Zr2PdS4 (I41/amd), neutral S self-interstitial, supercell size: 28 atoms; MS0; calculated energy gap between occupied and unoccupied states 0.000 eV
CaTa2O6 (C2/m), neutral Ca vacancy, 36-atom cell; GW (G0W0@r²SCAN); calculated energy gap between occupied and unoccupied states 2.779 eV
Sc7CoCl12 (R-3), Sc-site Zr (next to 5 Cl and 1 Co), site fraction 1/14; vdW-DF2; calculated energy gap between occupied and unoccupied states 0.180 eV
AgInSe2 (R-3m), Tl substituting for In, 1 in 7; PBEsol+D3(BJ); calculated energy gap between occupied and unoccupied states 0.000 eV
breathing pyrochlore CuGaCr4S8, neutral Cu self-interstitial, supercell size: 28 atoms; DFT-r2SCAN (remark: not the ground state; doubtful: the moment doesn't fit the electron count, so bands are partly filled on this k-mesh); calculated energy gap between occupied and unoccupied states 0.000 eV
MgZrNb2O8 (P2), V substituting for Zr, 1 in 4; Hartree-Fock; calculated energy gap between occupied and unoccupied states 12.81 eV
carbon (R-3m), P substitutional (site 1 of 2), site fraction 1/64; r²SCAN+rVV10; calculated energy gap between occupied and unoccupied states 0.000 eV
Sn2GeSe3 (P3m1); DFT (LDA); calculated energy gap between occupied and unoccupied states 0.105 eV